We ran r2SCAN meta-GGA on Li4SeO5 [C2/c] (at 300 K) and found that its phonon frequency below which 50% of the heat is carried is 76 cm^-1 and its phonon frequency below which 90% of the heat is carried is 145 cm^-1.